Q: What does AK13 give for Zn3Hg2S4Se in R3m, rhombohedral?
A: The mean electron mass is 0.25 m_e.

Q: What does M11-L give for KRbAs2F8 in C2, monoclinic?
A: The mean electron mass is 1.72 m_e.

Q: What does MGGAC give for B7NP6 in I-4m2, tetragonal?
A: The mean electron mass is 0.35 m_e.

Task: estimate the DFT (PBEsol) result for Zn3Cd3S4Se2 in P3m1, trigonal.
Answer: mean electron mass 0.12 m_e

Task: estimate the DFT (r2SCAN) result for Ga4As2BiP in I-4.
Answer: mean electron mass 0.03 m_e

Q: What does revTPSS give for Hf2Ba3S7 in I4/mmm, tetragonal?
A: The mean electron mass is 0.25 m_e.

Q: What does r2SCAN+rVV10 give for Sr2MnZnO2Se2 in Cm?
A: The mean electron mass is 0.23 m_e.

Q: What does vdW-DF3-opt1 give for Ca2Sn3PbTe6 in C2 (remark: doubtful)?
A: The mean electron mass is 0.14 m_e.

Q: What does DFT (r2SCAN) give for Zn2HgMg3Te6 in P3m1, trigonal?
A: The mean electron mass is 0.13 m_e.

Task: estimate the AM05 result for Zn4BeS5 in I-4m2, tetragonal.
Answer: mean electron mass 0.21 m_e

Task: estimate the DFT (PBEsol) result for ScLiSTe in Cc, monoclinic.
Answer: mean electron mass 1.16 m_e

Q: What does DFT (r2SCAN) give for ZnHg2Be3Te6 in P3m1, trigonal?
A: The mean electron mass is 0.12 m_e.